Computed values

Within DFT-LDA, ZrTiSe4 (space group P2/m, no. 10) (+3% biaxial strain in the (100) plane) (remark: doubtful) is found to have an electronic density of states near the Fermi level (within about 0.2 eV) of 0.197 states/eV per atom. Ag2CdGeSe4 (space group Fmm2, no. 42) was studied in PBEsol0 (remark: doubtful: it includes the strain energy of another functional's geometry), where its ΔE relative to the I-4 configuration equals 10.39 meV per atom. Within MACE-MPA-0+D3(BJ) (machine-learned potential), β-InSe (+0.8% biaxial strain in the (0001) plane) is found to have an atomic volume of 31 Å³ per atom. Within GGA-PBE, Fe4C (space group Pm-3m, no. 221) (spins ferromagnetic) is found to have an electronic density of states near the Fermi level (within about 0.4 eV) of 0.996 states/eV per atom, a spin polarization around the Fermi energy of -48.68 % and a largest single-site spin moment (m_max) of 3.029 Bohr magnetons. Within optB88-vdW, corundum V2O3 (space group R-3c) (on the lattice of Cr2O3) is found to have an electronic density of states near the Fermi level (within about 0.2 eV) of 0.854 states/eV per atom and a largest single-site spin moment (m_max) of 1.181 Bohr magnetons. As measured, unstrained V2O3 (R-3c) has an ordered moment of 1.2 μB (for V). MnFePd3Ni3 (space group Pmmm) (at 3 GPa) was studied in GGA-PBEsol, where its electronic density of states near the Fermi level (within about 0.2 eV) equals 0.676 states/eV per atom, its spin polarization around the Fermi energy equals -36.52 % and its largest single-site spin moment (m_max) equals 3.598 Bohr magnetons. TiSnSe4 (space group Imma, no. 74) was studied in r²SCAN, where its electronic density of states near the Fermi level (within about 0.4 eV) equals 0.257 states/eV per atom. Within GGA-PBEsol, Li5Cl4Br (space group Immm, no. 71) (at 10 GPa) is found to have an atomic volume of 14 Å³ per atom. Within PET-MAD-S 1.6 (machine-learned potential), Li2Ca4HgCd (space group R-3m, no. 166) is found to have an isotropic shear modulus μ (Hill approximation) of 16.99 GPa, a VRH Young's modulus of 41.95 GPa, an elastic stiffness constant C11 of 51.90 GPa, an elastic stiffness constant C12 of 15.27 GPa, an elastic stiffness constant C13 of 11.67 GPa and an elastic stiffness constant C33 of 56.01 GPa. Within DFT-LDA, CuAu-I-type Ga2AsSb (-2.4% biaxial strain in the (001) plane) (remark: without LO-TO splitting) is found to have a top zone-centre optical mode of 255 cm⁻¹. Within r²SCAN, SiC (space group P63/mmc, no. 194) (remark: doubtful: it includes the strain energy of another functional's geometry) is found to have a formation energy per atom of 0.5 eV per atom. When SiC (cubic, beta, F-43m) is measured, the formation enthalpy is -65.3 kJ/mol, or -0.338 eV/atom (298.15 K). ThPd2Si2 (space group I4/mmm, no. 139) (+2.4% biaxial strain in the (001) plane) was studied in SevenNet-l3i5 (machine-learned potential), where its atomic volume equals 18 Å³ per atom. Within r²SCAN, FeCoGeO4 (space group Pnma) is found to have a total magnetic moment per atom of 0.0 μB/atom. An ultrathin sheet of WSSe (+3.2% biaxial strain in its plane) was studied in HSE06@PBE (remark: doubtful), where its VBM depth below vacuum equals 5.1 eV. Within GGA-PBE, PbZnSeTe (space group R3m, no. 160) (on the lattice of CaZnSeTe) is found to have an electronic density of states near the Fermi level (within about 0.2 eV) of 0.090 states/eV per atom. Within PBE+D3(BJ), In8Te3Se3S2 (space group P3m1, no. 156) (+1.2% shear strain between [11-20] and [0001]) is found to have a total energy per atom referenced to zero strain of 0.130 meV per atom and a τ_shear of 0.113 GPa. RuCo3 (space group R-3m, no. 166) was studied in vdW-DF-cx (remark: doubtful: it includes the strain energy of another functional's geometry), where its formation energy per atom equals 0.2 eV per atom. spinel MnFe2O4 (space group Fd-3m, no. 227) was studied in DFT-LDA, where its electronic density of states near the Fermi level (within about 0.4 eV) equals 0.602 states/eV per atom, its spin polarization around the Fermi energy equals -20.81 % and its largest single-site spin moment (m_max) equals 3.687 Bohr magnetons. In the lab, MnFe2O4 (Fd-3m) shows an ordered moment of 4.6 μB (spinel, for Mn, 4.2 K, tetrahedral A site, neutron diffraction). Co2Pd (space group P-3m1, no. 164) was studied in SCAN, where its atomic volume equals 12 Å³ per atom. Within GGA-PBEsol, Ru2P (space group Pnma, no. 62) (-1% biaxial strain in the (001) plane) is found to have a maximum first-shell Ru–neighbour separation r_max of 2.444 Å and an out-of-plane strain ε_⊥ for the (001) orientation of 1.190 %. Within GGA-PBEsol, an ultrathin sheet of GeSb2SeTe3 (-0.5% uniaxial strain along a shortest lattice vector) is found to have a total energy per atom referenced to zero strain of 0.226 meV per atom and a 2D uniaxial stress σ (positive in tension) of -0.501 N/m. Within DFT-LDA, CuPt-ordered GaAlAs2 (space group R3m, no. 160) is found to have an atomic volume of 22 Å³ per atom. An ultrathin sheet of In4TeS3 (+2% biaxial strain in its plane) was studied in MACE-MPA-0 (machine-learned potential), where its total energy per atom referenced to zero strain equals 4.155 meV per atom and its mean in-plane stress (σ_xx + σ_yy)/2 (negative in compression) equals 0.595 N/m. Within rSCAN, NbW3S8 (space group P-6m2, no. 187) (-3% biaxial strain in the (0001) plane) is found to have an electronic density of states near the Fermi level (within about 0.4 eV) of 0.186 states/eV per atom.